Compound  Space group  Theory  Reflectance (450 nm) [%]  Reflectance (550 nm) [%]  Reflectance (633 nm) [%]  Reflectance (650 nm) [%]
Hf₂Ir  Fd-3m  r2SCAN meta-GGA  50  48  55  56
Cu₂MgAsSe₄  I-42m  r2SCAN meta-GGA  30  35  31  30
MgIr₂Al  Fm-3m  r2SCAN meta-GGA  46  46  39  38
ordered Hf₀.₅Ti₁.₅Rh  P4mm  r2SCAN meta-GGA  55  61  60  59